Computed values

orthorhombic GeSi₃ (Pmn2₁, No. 31), (100) face, hydrogen-terminated film, 7.8 Å thick | HSE06@PBE | calculated band gap 2.37 eV
tetragonal CdZn₂Te₃ (I-4m2, No. 119), (100) face, 8.8 Å thin film | DFT-r2SCAN | surface energy 0.28 J/m²